Simulation summary

## tetragonal Ga₂AgHf (space group P4/mmm, tetragonal), platinum incorporated on the silver sublattice (Pt_Ag), 25% Pt-doped
PBE results
lattice constant a: 4.181 Å
lattice constant c: 3.987 Å
mean distance from the doped site to its 12 nearest neighbours: 2.882 Å
change in volume per atom: -0.999 %